Simulation summary

We ran HSE06 on ZnPtSr (100) (P4/nmm, No. 129) (t_film = 4.3 Å) (remark: doubtful: it includes the strain energy of another functional's geometry) and found that its surface energy per unit area is 0.7 J m-2. We ran PET-MAD-S 1.6 (machine-learned potential) on Au3Ca2Sr (110) (P4/mmm, No. 123) (t_film = 5.1 Å) and found that its surface energy per unit area is 0.6 J m-2. We ran r²SCAN+SOC on BiSc3Te2 (001) (Immm, No. 71) (t_film = 6.2 Å) (remark: doubtful: it includes the strain energy of another functional's geometry) and found that its surface energy per unit area is 0.7 J m-2. We ran HSE06 on Pt3Co (11-20) (R-3m, No. 166) (t_film = 8.2 Å) (remark: doubtful: it includes the strain energy of another functional's geometry) and found that its surface energy per unit area is 2.1 J m-2. We ran HSE06 on Tl2Ag2USe4 (010) (C2/m, No. 12) (t_film = 4.2 Å) (remark: doubtful: it includes the strain energy of another functional's geometry) and found that its surface energy per unit area is 0.3 J m-2. When Mo2Nb (110) (I4/mmm, No. 139) (t_film = 6.7 Å) is calculated with BLYP (remark: doubtful: it includes the strain energy of another functional's geometry), the surface energy per unit area is 2.2 J m-2. We ran PBEsol on FeTlBr3 (010) (Pnma, No. 62) (t_film = 3.8 Å) and found that its surface energy per unit area is 0.0 J m-2. We ran PBEsol on In2Ir (110) (Fm-3m, No. 225) (t_film = 6.7 Å) and found that its surface energy per unit area is 1.1 J m-2. We ran WC on Ga3Mg (111) (Pm-3m, No. 221) (t_film = 4.8 Å) (remark: doubtful: it includes the strain energy of another functional's geometry) and found that its surface energy per unit area is 0.6 J m-2. We ran r²SCAN+SOC on the (001) surface of Ca8Mg2Rh (C2/m) (20.1 Å film) (remark: doubtful: it includes the strain energy of another functional's geometry) and found that its surface energy per unit area is 0.5 J m-2. We ran r2SCAN on the (100) surface of CaAuAl (P4/nmm) (19.3 Å film) and found that its surface energy per unit area is 1.0 J m-2. We ran HSE12s on the (11-20) surface of BaCu2Si (P63/mmc) (10.3 Å film) (remark: doubtful: it includes the strain energy of another functional's geometry) and found that its surface energy per unit area is 0.8 J m-2. When TlCsTe (11-20) (P3m1, No. 156) (t_film = 9.9 Å) is calculated with r2SCAN, the surface energy per unit area is 0.2 J m-2. We ran r²SCAN+SOC on InAuZr (10-10) (P-62m, No. 189) (t_film = 6.2 Å) (remark: doubtful: it includes the strain energy of another functional's geometry) and found that its surface energy per unit area is 1.6 J m-2. We ran HISS on V3C (010) (Pnma, No. 62) (t_film = 9.8 Å) (remark: doubtful: it includes the strain energy of another functional's geometry) and found that its surface energy per unit area is 2.9 J m-2. When AlRh2Ta (100) (I4/mmm, No. 139) (t_film = 6.1 Å) is calculated with mBEEF, the surface energy per unit area is 2.5 J m-2. We ran MACE-MPA-0 (machine-learned potential) on TlY2RbS4 (11-20) (P-6m2, No. 187) (t_film = 8.0 Å) and found that its surface energy per unit area is 0.6 J m-2. We ran r2SCAN on ordered TiTa0.5Nb1.5 (100) (P-1, No. 2) (t_film = 10.4 Å) and found that its surface energy per unit area is 2.5 J m-2. When Al6Ag (11-20) (R-3m, No. 166) (t_film = 5.7 Å) is calculated with r²SCAN+D3(BJ)-ATM (remark: doubtful: it includes the strain energy of another functional's geometry), the surface energy per unit area is 1.2 J m-2. When the (100) surface of YAuBi2 (P4/nmm) (9.2 Å film) is calculated with HSEsol (remark: doubtful: it includes the strain energy of another functional's geometry), the surface energy per unit area is 0.8 J m-2. When Ir3Cr (001) (Pmmn, No. 59) (t_film = 9.3 Å) is calculated with PBEsol, the surface energy per unit area is 3.3 J m-2. We ran PBEsol on InCaN (110) (P4/nmm, No. 129) (t_film = 10.2 Å) and found that its surface energy per unit area is 0.5 J m-2. We ran PET-OMat-S (machine-learned potential) on Pd2Co3Fe (10-10) (P-3m1, No. 164) (t_film = 9.0 Å) and found that its surface energy per unit area is 1.8 J m-2. When CuAg4 (001) (Cmcm, No. 63) (t_film = 4.0 Å) is calculated with EAM (force field), the surface energy per unit area is 1.0 J m-2.